Within LAK on r2SCAN geometries, a Zn atom (bonded to 4 O at 1.95 to 2.01 Å) in amorphous In-Zn oxide (In:Zn = 1:2) (defect-free, quenched sample 5) (remark: such values missed their lab check; a learned potential made the glass) is found to have a ⁶⁷Zn quadrupole coupling C_Q (eQV_zz/h) of 7.3 MHz.